Calculated properties

Q: What does DFT (r2SCAN) give for Ba₃MnO₅ (I4/mcm, tetragonal)?
A: The shear modulus is 37 GPa and the Young's modulus is 95 GPa.

Q: What does DFT (r2SCAN) give for the (100) surface of La2MgTiO6 (P21/c)?
A: The surface energy is 1.3 J/m2.

Task: estimate the r2SCAN+U result for Cs₄VMo₃(SO₄)₈ (P3̄, trigonal).
Answer: bulk modulus 28 GPa

Task: estimate the hybrid DFT (HSE06) result for CaCdO₂ (Fd3̄m, cubic).
Answer: net moment 0.0 μB/atom

Task: estimate the DFT (r2SCAN) result for Ti₁₀Ge₃Si₃ (101̄2) (P6̄2m, hexagonal).
Answer: surface energy 2.0 J/m2

Q: What does DFT (r2SCAN) give for MnNb₃O₄ (Pm3̄n, cubic) (remark: the magnetic order is undecided)?
A: The net moment is 0.0 μB/atom.

Task: estimate the DFT (r2SCAN) result for a (001) slab of NbO(AsO₄) (P4/n, tetragonal).
Answer: surface energy 0.4 J/m2

Task: estimate the r2SCANh result for MgBeS₂ (I4̄2d, tetragonal).
Answer: volume 18 Å³/atom

Task: estimate the hybrid DFT (HSE06) result for Sr8Au2Se7 (R-3m).
Answer: calculated band gap 0.8 eV

Task: estimate the hybrid DFT (HSE06) result for CsTeOF₅ (P1, triclinic).
Answer: calculated band gap 5.0 eV

Task: estimate the DFT (r2SCAN) result for the point defect Hᵢ in D019 Fe₃Sn (remark: in a cell of 16 atoms).
Answer: binding energy of one added H atom -0.10 eV and volume that one added H atom takes up 2.5 Å³

Q: What does r2SCAN+rVV10 give for SnSbSe₂S₂ (0001) (P3̄m1, trigonal)?
A: The work function is 6.2 eV.

Q: What does hybrid DFT (HSE06) give for half-Heusler HfNiPb?
A: The calculated least direct gap is 1.53 eV and the calculated band gap with spin-orbit coupling is 0.31 eV.

Q: What does DFT (r2SCAN) give for MgCd3O4 (R-3m)?
A: The density is 7.29 g/cm³, the energy above competing phases is 45 meV/atom and the cohesive energy is 3.68 eV/atom.

Q: What does DFT (r2SCAN) give for Sc₁₂AlSe₁₆ (P2/m, monoclinic)?
A: The shear modulus is 43 GPa and the Young's modulus is 104 GPa.

Task: estimate the r2SCAN+U result for ZnMnTeO6 (P321).
Answer: energy of a vacancy of O in a face -0.51 eV

Task: estimate the DFT (r2SCAN) result for Zr₇Ga₄C₅ (P3̄m1, trigonal).
Answer: density 6.52 g/cm³, energy above competing phases 76 meV/atom, cohesive energy 6.37 eV/atom and states at Fermi level 0.22 per eV per atom

Q: What does DFT (r2SCAN) give for Fe₄GaB₄ (P4̄m2, tetragonal)?
A: The bulk modulus is 223 GPa.

Task: estimate the DFT (r2SCAN) result for sodium dissolved at low concentration in YGa₂ (P6/mmm, hexagonal).
Answer: heat of solution of Na on Y's site 0.07 eV, heat of solution of Na on Y's site at saturation 0.65 eV, change of volume by one atom of Na on Y's site 4.0 Å³ and binding energy of Na on Y's site with a vacancy 0.13 eV

Task: estimate the r2SCANh result for K₁₂Ti₁₂PoS₂₉ (P1, triclinic).
Answer: net moment 0.0 μB/atom

Q: What does DFT (r2SCAN) give for the neutral point defect V_S in Rb₂Pd₃S₄ (Fmmm, orthorhombic) (at the S-rich extreme)?
A: The defect formation energy is 2.2 eV.

Q: What does r2SCAN+rVV10 give for the (120) surface of Cs3RbPtTe (Pmn21)?
A: The surface energy is 0.3 J/m2.

Q: What does DFT (r2SCAN) give for CaMgAl₂Si₂N₆ (P2₁, monoclinic)?
A: The bulk modulus is 187 GPa.

Task: estimate the the study of doping limits (r2SCAN+rVV10, against HSE06's band edges) result for Li3TlTiSe4 (Pnma).
Answer: p-type doping limit above the valence-band top 0.57 eV, n-type doping limit below the conduction-band bottom 0.92 eV and lower doping limit 0.57 eV